orthorhombic SnGa2InBa [Imm2] | DFT (r2SCAN) | stiffness coefficient c11: 59.3 GPa | stiffness coefficient c12: 49.9 GPa | stiffness coefficient c13: 29.0 GPa | stiffness coefficient c22: 58.9 GPa | stiffness coefficient c23: 27.5 GPa | stiffness coefficient c33: 77.7 GPa
Na2CuP2O7 [C2/c] | DFT (r2SCAN) | stiffness coefficient c11: 93.5 GPa | stiffness coefficient c12: 31.8 GPa | stiffness coefficient c13: 28.5 GPa | stiffness coefficient c22: 71.8 GPa | stiffness coefficient c23: 32.6 GPa | stiffness coefficient c33: 102 GPa
triclinic WScSr2O6 [P-1] | r²SCAN+U | stiffness coefficient c44: 76.2 GPa | stiffness coefficient c55: 58.7 GPa | stiffness coefficient c66: 94.8 GPa | stiffness coefficient c14: 12.9 GPa | stiffness coefficient c15: 15.8 GPa | stiffness coefficient c16: 25.5 GPa
monoclinic Sr2SnO8H8 [P21/c] | r²SCAN+rVV10 | stiffness coefficient c44: 33.4 GPa | stiffness coefficient c55: 26.9 GPa | stiffness coefficient c66: 31.5 GPa | stiffness coefficient c15: -2.6 GPa | stiffness coefficient c25: 13.7 GPa | stiffness coefficient c35: 9.9 GPa